DFT results

r2SCAN+rVV10 gives monoclinic Rb6Au3BrCl2 (C2/m) a formation enthalpy of -1.16 eV per atom.

r2SCAN meta-GGA predicts that orthorhombic Hf4Zn3Al (Pmm2) has a formation enthalpy of -0.28 eV per atom.

r2SCAN meta-GGA predicts that monoclinic CrPa8S17 (C2/m) has a formation enthalpy of -1.86 eV per atom.

r2SCAN+rVV10 gives monoclinic SbAtBr2 (C2/m) a formation enthalpy of -0.50 eV per atom.

r2SCAN+rVV10 gives rhombohedral Y8SeS3 (R-3m) a formation enthalpy of -1.45 eV per atom.

r2SCAN+rVV10 gives monoclinic C3H5N7O5 (P21) a formation enthalpy of -0.21 eV per atom.

r2SCAN meta-GGA predicts that monoclinic CrTa6C3S6 (C2/m) has a formation enthalpy of -1.04 eV per atom.

r2SCAN meta-GGA predicts that trigonal Ba3ScTe2O9 (P-3m1) has a formation enthalpy of -2.42 eV per atom.

r2SCAN+rVV10 predicts that triclinic C15H17N5O (P-1) has a formation enthalpy of -0.08 eV per atom.

r2SCAN+U gives monoclinic cobalt dioxide (C2/m) a formation enthalpy of -0.86 eV per atom.

r2SCAN meta-GGA gives trigonal La3Ga2AlO9 (P-3m1) a formation enthalpy of -3.16 eV per atom.

r2SCAN+rVV10 gives orthorhombic PaPo2 (Immm) a formation enthalpy of -0.69 eV per atom.

r2SCAN meta-GGA gives monoclinic K2NaNpF6 (P21/c) a formation enthalpy of -3.39 eV per atom.

r2SCAN+U predicts that monoclinic Ca2HfVO6 (P21/c) has a formation enthalpy of -3.32 eV per atom.

r2SCAN meta-GGA gives cubic ZrNbFe4 (F-43m) a formation enthalpy of -0.09 eV per atom.

r2SCAN+rVV10 gives monoclinic BiGaCl4 (C2/c) a formation enthalpy of -1.02 eV per atom.

r2SCAN meta-GGA predicts that orthorhombic Ti4Mo3Zn (Pmmm) has a formation enthalpy of -0.11 eV per atom.

r2SCAN meta-GGA gives orthorhombic Na2PdS2 (Immm) a formation enthalpy of -0.98 eV per atom.

r2SCAN meta-GGA predicts that monoclinic Ba6RhAg2Au (P21/c) has a formation enthalpy of -0.33 eV per atom.

r2SCAN meta-GGA gives orthorhombic Sr3AgIn (Cmcm) a formation enthalpy of -0.31 eV per atom.

r2SCAN meta-GGA predicts that MgHfCuAu (F-43m) has a formation enthalpy of -0.38 eV per atom.

r2SCAN+U gives monoclinic LaBi3Fe4O12 (Pm) a formation enthalpy of -1.84 eV per atom.

r2SCAN meta-GGA gives Cu2S (Imm2) a formation enthalpy of -0.16 eV per atom. Experiment gives Cu2S (phase not stated) a formation enthalpy of -79.5 kJ/mol.

r2SCAN meta-GGA gives BaSiO3 (C2/c) a formation enthalpy of -3.24 eV per atom. Experiment gives BaSiO3 (P212121) a formation enthalpy of -1623.6 kJ/mol (298 K).